According to r2SCAN, V6AlGa (space group P-4m2) has a magnetic moment per atom of 0.37 μ_B/atom.

At the PBEsol+SOC level, TiMnCo4 (space group F-43m) (-1.5% biaxial strain in the (001) plane) shows a magnetic moment per atom of 1.27 μ_B/atom.

According to r2SCAN, CsTlRuBr6 (space group I-4m2) has a magnetic moment per atom of 0.22 μ_B/atom.

According to WC, rutile vanadium dioxide (90° spiral magnetic order) has a magnetic moment per atom of 0.00 μ_B/atom.

According to MVS, ThCr2Si2-type NpCo2Si2 (remark: not the ground state; doubtful) has a magnetic moment per atom of 0.31 μ_B/atom.

According to HISS, Zr3Co3Zn2Hg (space group Amm2) (-4.5% biaxial (001) strain at constant perpendicular cell length) has a magnetic moment per atom of 0.38 μ_B/atom.

According to optB88-vdW, Pb2CoO2Cl2 (space group I4/mmm) has a magnetic moment per atom of 0.34 μ_B/atom.

At the r2SCAN level, VMoMnGe (space group F-43m) (remark: not the ground state; doubtful) shows a magnetic moment per atom of 0.50 μ_B/atom.

At the PBEsol level, NdCuAl (space group P-62m) shows a magnetic moment per atom of 1.14 μ_B/atom. Experiment gives it a saturation moment per atom of 0.6 μB (Fe2P type, printed per rare-earth atom).

According to MS2, NbMoTi2O8 (space group C222) has a magnetic moment per atom of 0.25 μ_B/atom.

At the PBEsol level, SrMnSn3 (space group Pm-3m) (remark: not the ground state) shows a magnetic moment per atom of 0.00 μ_B/atom.

At the TASK level, GdI3O9 (space group P2_1/c) shows a magnetic moment per atom of 0.54 μ_B/atom.

At the GAM level, Ru4Ni5 (space group I4/mmm) (constrained to the Ru4Ir5 lattice) shows a magnetic moment per atom of 0.73 μ_B/atom.

According to MS1, CoNi4Al5 (space group P3m1) (at 8 gigapascals) has a magnetic moment per atom of 0.20 μ_B/atom.

According to PBEsol, Zn2Gd (space group Fd-3m) (ε = +2% along [110], all other strain components zero) has a magnetic moment per atom of 0.00 μ_B/atom.

At the rev-vdW-DF2 level, Mn2MoS4Se2 (space group P3m1) shows a magnetic moment per atom of 0.24 μ_B/atom.

At the PBEsol level, ScTiAg4 (space group P4/mmm) shows a magnetic moment per atom of 0.09 μ_B/atom.

At the PBEsol level, Ba3NiO4 (space group R-3c) (uniaxially strained by -1% along [0001]) shows a magnetic moment per atom of 0.25 μ_B/atom.

According to PBEsol, rocksalt neptunium monotelluride has a magnetic moment per atom of 2.24 μ_B/atom.

According to PBEsol, CrRuFe2P4 (space group Pm) has a magnetic moment per atom of 0.24 μ_B/atom.

According to TM, RbCoO6Cl (space group P312) has a magnetic moment per atom of 0.11 μ_B/atom.

At the Hartree-Fock level, LuCoGaO4 (space group Cm) (at 3 gigapascals) shows a magnetic moment per atom of 0.00 μ_B/atom.

According to PBEsol, Cr6AlSi (space group P4/mmm) (remark: doubtful) has a magnetic moment per atom of 0.54 μ_B/atom.

At the HISS level, PrRhSi (space group P4/nmm) (constrained to the PrCoSi lattice) shows a magnetic moment per atom of 0.76 μ_B/atom.